crystal & symmetry & case & theory & calculated energy gap [eV] \\
\hline
Rb₄ZnCdGeSn & Cm & ordering with Cm symmetry, 50% of pairs unlike & B1WC & 1.02 \\